compound, case, functional, remark, result
a shorted capacitor of tetragonal (P4mm) PbZr0.5Ti0.5O3 (001) between Rh(001) electrodes, "17 cation planes thick, ending in PbO, ordered alloy, fcc Rh strained to fit the film, single domain, at the interface that the polarization points toward", r²SCAN+rVV10, not checked against measurements; the electrode is strained by up to 6.0%; an interface reacted, distance from the film's outermost cations to the electrode's first plane 2.31 Å; buckling of the electrode's first plane 0.94 Å; Bader charge of the nearer half of the electrode -1.19 e/nm²; mean Bader charge of the film's outermost O -1.15 e; greatest height of the film's O beyond its outermost cations -0.40 Å
a shorted capacitor of wurtzite AlN (0001) between Ru(0001) electrodes, "16 cation planes thick, hcp Ru strained to fit the film, abrupt single-domain model, at the interface that the polarization points toward", r²SCAN+rVV10, not checked against measurements, distance from the film's outermost cations to the electrode's first plane 2.50 Å; buckling of the electrode's first plane 0.04 Å; Bader charge of the nearer half of the electrode -5.50 e/nm²; mean Bader charge of the film's outermost N -2.38 e; greatest height of the film's N beyond its outermost cations -0.62 Å
a shorted capacitor of wurtzite Al0.67Sc0.33N (0001) between Ti-ended TiN(111) electrodes, "8 cation planes thick, ordered alloy with zigzag chains of the rarer cation, rock-salt TiN strained to fit the film, single domain, with Y in place of all the outermost cations at its top interface, polarized toward the top interface, at the interface that the polarization points away from", r²SCAN+rVV10, not checked against measurements; the electrode is strained by up to 5.6%; an interface reacted, distance from the film's outermost cations to the electrode's first plane 2.46 Å; buckling of the electrode's first plane 0.08 Å; Bader charge of the nearer half of the electrode 5.82 e/nm²; mean Bader charge of the film's outermost N -2.18 e; greatest height of the film's N beyond its outermost cations 0.85 Å
a shorted capacitor of polar (Pca21) HfO2 (001) between Mo(110) electrodes, "8 cation planes thick, bcc Mo strained to fit the film, abrupt single-domain model, polarization counted from cubic fluorite, with 1 O removed for each outermost cation at its top interface, polarized away from the top interface, at the interface that the polarization points away from", r²SCAN+rVV10, not checked against measurements, distance from the film's outermost cations to the electrode's first plane 2.58 Å; buckling of the electrode's first plane 0.17 Å; Bader charge of the nearer half of the electrode -3.48 e/nm²
short-circuited W(110)/Pca2_1-ZrO2(001)/W(110) heterostructure, "8 cation planes thick, bcc W strained to fit the film, abrupt single-domain model, polarization counted from cubic fluorite, with 1/2 N added for each outermost cation at its top interface, polarized away from the top interface, at the interface that the polarization points away from", r²SCAN+rVV10, not checked against measurements, distance from the film's outermost cations to the electrode's first plane 2.95 Å; buckling of the electrode's first plane 0.17 Å; Bader charge of the nearer half of the electrode 7.60 e/nm²; mean Bader charge of the film's outermost N -1.41 e; mean Bader charge of the film's outermost O -1.23 e; greatest height of the film's N beyond its outermost cations 1.77 Å
wurtzite Ga0.67Sc0.33N(0001) film sandwiched between Ti-terminated TiC(111) electrodes under short-circuit conditions, "8 cation planes thick, ordered alloy with zigzag chains of the rarer cation, rock-salt TiC strained to fit the film, single domain, at the interface that the polarization points away from", r²SCAN+rVV10, not checked against measurements; the electrode is strained by up to 6.3%; an interface reacted, distance from the film's outermost cations to the electrode's first plane 2.47 Å; buckling of the electrode's first plane 0.08 Å; Bader charge of the nearer half of the electrode 10.42 e/nm²; mean Bader charge of the film's outermost N -1.67 e; greatest height of the film's N beyond its outermost cations 1.22 Å